PBE predicts that PbSrTi2O6 in P4/mmm ([110], [001] shear strain component = +1.5%) has a distance from lead to the closest atom in its first coordination shell of 2.796 Å.